{"compound": "cubic indium arsenide", "space_group": "F-43m, #216", "system": "under (110)[001] shear, all other stress components relaxed", "method": "GGA-PBEsol", "true shear stress at a shear strain of 1.4% [GPa]": 0.50, "true shear stress at a shear strain of 3.5% [GPa]": 1.25, "true shear stress at a shear strain of 7% [GPa]": 2.51, "true shear stress at a shear strain of 10.5% [GPa]": 3.73, "true shear stress at a shear strain of 14% [GPa]": 4.87, "true shear stress at a shear strain of 17.5% [GPa]": 5.93}
{"compound": "reaction Ni(CH2CHCH2)2* → Ni(CH2CHCH2)(CH2CCH2)* + H* on Ni-terminated δ-Ni2Si(100) (b < a < c) with 22.9 Ni per nm² preadsorbed", "system": "supercell area of 1.05 nm²", "method": "harmonic transition-state theory on rev-vdW-DF2", "remark": "this method missed its lab check on clean surfaces' barriers; the program warned about an electronic state; only an estimate, as no saddle converged; may be too fast, as any rise to the separated fragments isn't counted", "log10 of the reactive sticking probability at 300 °C": 0.0}
{"compound": "amorphous In-Ga-Zn oxide (In:Ga:Zn = 3:1:2)", "system": "O vacancy holding one H (charge 0; as H on metal; the missing O was bonded to 2 In and 1 Ga; nearest metals Ga at 1.8 Å, In at 2.4 Å, In at 2.5 Å, Ga at 3.1 Å and Zn at 3.2 Å)", "method": "HSE06", "remark": "not checked against measurements; a learned potential made the glass; it may ionize in a larger cell", "energy relative to the average of the two neighboring charge states (positive if this form is never stable) [eV]": 1.19}
{"compound": "a-InGaO (In:Ga = 2:1)", "system": "O atom (bonded to 2 In and 1 Ga; 2.86 Å from the defect) at interstitial H (charge +1; as a hydroxyl; nearest metals Ga at 2.4 Å, In at 2.6 Å, Ga at 2.8 Å, Ga at 2.9 Å and In at 3.0 Å)", "method": "r²SCAN", "remark": "such values missed their lab check; a learned potential made the glass", "electric quadrupole coupling constant C_Q of the O-17 nucleus [MHz]": 4.92, "asymmetry parameter η of the electric field gradient tensor": 0.56}
{"compound": "clean NiAl(110) surface with an adsorbed In_3 cluster", "system": "most stable cluster geometry obtained, surface reaction not included", "method": "RPBE", "remark": "the same calculation in r2SCAN+rVV10 missed its lab check", "−E_form per atom of the adsorbed cluster, relative to isolated adatoms (positive = stable) [eV]": 0.03, "energy cost of splitting off one atom as an isolated adatom [eV]": 0.06, "per-atom atomisation energy of the adsorbed cluster into gas-phase atoms, leaving the clean slab [eV]": 2.22}
{"compound": "α-cristobalite SiO2(101) surface with 4.9 single silanol groups per nm²", "system": "band of the C-H stretch of CH bonded to two C and Hf (5 modes per cell) at the reacting site before the step O-Hf(C5H5)(NMe2)(OH)* + H2O → O-Hf(C5H5)(OH)2* + HNMe2 (earlier: HfCp(NMe2)3 binds at O-H and loses NMe2 as HNMe2, then H2O replaces the grafted group's NMe2 with OH, releasing HNMe2), 1.6 nm² surface cell", "method": "rev-vdW-DF2", "d_avg of the bonds involved in the stretching mode [angstrom]": 1.090}
{"compound": "bare WC(0001), ending in W", "system": "ordered monolayer of the amine C12H27N (R-NH2 → RNH2*, R = dodecyl)", "method": "r²SCAN+rVV10 on rev-vdW-DF2 geometries", "remark": "not checked against measurements; a small difference, which magnifies errors", "incremental reaction energy per added molecule (3.90 → 4.55 nm⁻², negative if exothermic) [eV]": -2.1, "incremental reaction energy per added molecule (4.55 → 5.47 nm⁻², negative if exothermic) [eV]": -1.4}
{"compound": "amorphous phase of In-Ga-Zn-O with 1:4:1 cation stoichiometry", "system": "Ga atom (bonded to 5 O; 3.63 Å from the defect) at an O vacancy holding one H (charge -1; as H on metal; the missing O was bonded to 1 In and 2 Ga; nearest metals In at 1.8 Å, Ga at 1.8 Å, Ga at 2.4 Å, Ga at 3.2 Å and Ga at 3.3 Å)", "method": "HSE06 on r²SCAN geometries", "remark": "such values missed their lab check; a learned potential made the glass; metals trap two of the electrons, and in HSE06 such forms are almost never as stable as charge +1", "⁷¹Ga quadrupolar coupling constant C_Q [MHz]": -16.7}